Computed values

## amorphous Al₂O₃ on an amorphous InGaZn₄O₇ substrate, O atom (bonded to 2 Al at 1.83 to 2.03 Å and 2 Zn at 1.96 to 2.00 Å; bonded to the added Al; 0.6 Å into the amorphous InGaZn4O7 from the interface) at Al on Zn's site with added H (charge +2; 2.2 Å into the amorphous InGaZn4O7 from the interface) in a stack
PBEsol ΔSCF on HSE06 geometries results
remark: atoms' shifts narrowly missed their lab check; one small model of the interface; includes a wider rearrangement of the stack
core-level O 1s binding-energy shift (relative to the mean line inside the amorphous InGaZn4O7 without the defect): 1.28 eV
initial-state part of the O 1s shift (relative to the mean line inside the amorphous InGaZn4O7 without the defect): 0.68 eV
final-state (screening) part of the O 1s shift (relative to the mean line inside the amorphous InGaZn4O7 without the defect): 0.60 eV